DFT results

Within RPBE, dangling bond on a silicon atom with two Si and one O nearest neighbors, in the vicinity of the interface of the Si(001)/SiO<sub>2</sub>/HfO<sub>2</sub> stack (0.5 Å into the Si from interface 4, the lower (001) face of Si against SiO2, total charge 0, reaction: Si• + H2O → Si-OH + H) (remark: one path at one site in one model; the released atom ends up bonded, not free; not checked against measurements) is found to have a forward activation energy of 1.23 eV, an activation energy for the reverse reaction, E<sub>a</sub>,r of 1.31 eV and a reaction energy ΔE<sub>r</sub> (E<sub>FS</sub> − E<sub>IS</sub>) of -0.08 eV.
Within LC-ωPBE, threefold-coordinated Si atom bonded to two N and one O, close to the Si<sub>4</sub>O<sub>5</sub>N<sub>2</sub>/Si(001) interface (1.9 Å into the amorphous Si4O5N2 from interface 1, total charge 0, reaction: Si• + H2O → Si-OH + H) (remark: one path at one site in one model; an end point may not be fully relaxed; more than one step, with one saddle converged; the path dips below its start; not checked against measurements) is found to have a forward activation energy of 0.85 eV.
O vacancy near the amorphous HfO<sub>2</sub>/amorphous InGaZnO<sub>4</sub> interface (1.5 Å into the amorphous HfO2 from interface 2, total charge 0, reaction: the O vacancy + H2 → 2 H on its cations) was studied in HSE06 (remark: one path at one site in one model; the reactants have a lower arrangement; not checked against measurements), where its forward activation energy equals 0.52 eV and its reaction energy ΔE<sub>r</sub> (E<sub>FS</sub> − E<sub>IS</sub>) equals -0.58 eV.
O vacancy near the amorphous HfO<sub>2</sub>/amorphous InGa<sub>3</sub>Zn<sub>2</sub>O<sub>8</sub> interface (2.6 Å into the amorphous InGa3Zn2O8 from interface 2, total charge +2, reaction: H in the O vacancy + H on a nearby anion → the vacancy + H2) was studied in HISS (remark: one path at one site in one model; the reactants have a lower arrangement; not checked against measurements), where its forward activation energy equals 0.59 eV and its reaction energy ΔE<sub>r</sub> (E<sub>FS</sub> − E<sub>IS</sub>) equals 0.34 eV.